{"formula": "tetragonal Ti2NiAl", "sg": "P4/mmm, no. 123", "case": "v_{Ni}⁰ center, supercell size: 32 atoms", "xc": "HSE06", "density of states within about 0.4 eV of the Fermi level [states/eV per atom]": 0.761}
{"formula": "trigonal Ta3Cu2Al3", "sg": "P3m1, no. 156", "case": "(11-20) face, slab thickness = 10.9 Å", "xc": "r²SCAN+SOC", "remark": "doubtful: it includes the strain energy of another functional's geometry", "surface energy [J/m2]": 1.80}
{"formula": "hexagonal diamond silicon", "case": "(10-11) face, 10.3-Å-thick slab passivated with hydrogen", "xc": "HSE12s", "electron affinity [eV]": 3.56}
{"formula": "tetragonal Li2CdSiS4", "sg": "I-4, no. 82", "xc": "PET-OMAD-S+D3(BJ) (machine-learned potential)", "formation energy [eV/atom]": -1.08}
{"formula": "triclinic Ba2NiTe4O10Cl2", "sg": "P-1, no. 2", "case": "N_{O} center (site 5 of 5), on 1 of 20 sublattice sites", "xc": "DD-RSH-CAM", "calculated gap between filled and empty levels [eV]": 2.381, "net spin moment of the cell [μB]": 3, "largest spin moment on one atom [μB]": 1.840}
{"formula": "gray tin (tin)", "case": "Cr_{Sn} center, on 1 of 32 sublattice sites", "xc": "LDA", "remark": "doubtful", "spin polarisation near the Fermi level [%]": 21.87, "net spin moment of the cell [μB]": 2.901}
{"formula": "Ta3Mo2", "sg": "I4/mmm", "case": "neutral H interstitial, 25-atom cell", "xc": "r2SCAN", "density of states within about 0.4 eV of the Fermi level [states/eV per atom]": 0.779}
{"formula": "monoclinic Sc6Se5", "sg": "C2/m, no. 12", "xc": "HSE06", "remark": "doubtful: it includes the strain energy of another functional's geometry", "formation energy [eV/atom]": -1.57}
{"formula": "LaYIrGa", "case": "(010) surface slab, roughly 10 angstroms thick, using the ordered phase's crystallographic axes, outermost gallium atoms replaced by aluminum", "xc": "r2SCAN", "density of states within about 0.2 eV of the Fermi level [states/eV per atom]": 0.790}
{"formula": "rhombohedral YScO3 (yttrium scandate)", "sg": "R-3, no. 148", "case": "(10-11) face, slab thickness = 13.6 Å", "xc": "HSE06", "ionization energy [eV]": 5.58}
{"formula": "monoclinic NaLiH2S2", "sg": "C2, no. 5", "case": "Li_{Na}⁰ center, pure-element reservoirs, 24-atom supercell", "xc": "r2SCAN", "formation energy [eV]": -0.03}
{"formula": "Ba2SbSnP", "sg": "P21/m", "xc": "PET-OMat-S (machine-learned potential)", "remark": "doubtful: it relaxed to a cell whose proportions differ from the given one's by over 8%", "lowest optical phonon at the zone centre (negative if imaginary) [cm⁻¹]": 39.63}
{"formula": "PtPd5", "sg": "C2/m", "case": "(100) surface, 4.5 Å film", "xc": "EAM (force field)", "surface energy [J/m2]": 1.64}
{"formula": "rhombohedral BaSrLa2CoTe2O12", "sg": "R3, no. 146", "xc": "B3PW91", "calculated band gap [eV]": 4.29}
{"formula": "tetragonal MnNbO4", "sg": "I-4m2, no. 119", "case": "(100) face, slab thickness = 3.9 Å", "xc": "PBEsol", "surface energy [J/m2]": 0.47}
{"formula": "NaAg3Al2B2S8", "sg": "C2", "xc": "DSH", "onset of strong absorption (10 per μm) [eV]": 4.625, "reflectance at 589 nm [%]": 17.33, "refractive index at 589 nm": 2.426, "extinction coefficient at 589 nm": 0.000, "refractive index at 193 nm": 2.875, "extinction coefficient at 193 nm": 1.372}
{"formula": "La6IrCo", "sg": "P-1", "xc": "r2SCAN", "volume [Å³/atom]": 34.2}
{"formula": "PtNiCu2Al6", "sg": "P3m1", "case": "neutral Cu vacancy (next to 8 Al and 3 Pt), 30-atom cell", "xc": "LDA", "density of states within about 0.4 eV of the Fermi level [states/eV per atom]": 0.217}
{"formula": "orthorhombic Ti2W5", "sg": "Fmmm, no. 69", "case": "Zr_{Ti} center, doped with 12.5% zirconium", "xc": "vdW-DF-C09", "density of states within about 0.4 eV of the Fermi level [states/eV per atom]": 0.845}
{"formula": "hexagonal Ni6InSb", "sg": "P-6m2, no. 187", "case": "In_{Ni}⁰ center (site 1 of 2), supercell size: 24 atoms", "xc": "r²SCAN+rVV10", "density of states within about 0.4 eV of the Fermi level [states/eV per atom]": 0.679}
{"formula": "Zr4Ag", "sg": "I4/mmm", "case": "neutral Zr-on-Ag antisite, 25-atom cell, Zr-rich", "xc": "PBEsol", "formation energy [eV]": 0.98}
{"formula": "TaV2 Laves phase", "sg": "Fd-3m, no. 227", "case": "Pb_{Ta} center, on 1 of 8 sublattice sites", "xc": "r2SCAN", "remark": "doubtful", "substitution energy [eV]": 1.36}
{"formula": "trigonal K3BiAs6Se12", "sg": "P-3, no. 147", "case": "v_{K}⁰ center (12-fold site), supercell size: 44 atoms", "xc": "PBEsol", "calculated widest gap near the Fermi level [eV]": 1.369, "calculated gap between filled and empty levels [eV]": 0.000}
{"formula": "Rb2TeO2F4", "sg": "C2/m", "xc": "PBEsol", "volume [Å³/atom]": 17.1}